{"compound": "Pb6S5Se", "space_group": "No. 164", "system": "+3% biaxial strain parallel to (0001)", "method": "revPBE", "hole mass (harmonic mean over directions) [m_e]": 0.167}
{"compound": "PtNi3", "space_group": "No. 47", "system": "uniaxial [010] strain of +1.6%", "method": "MEAM (force field)", "volume [Å³/atom]": 12.0}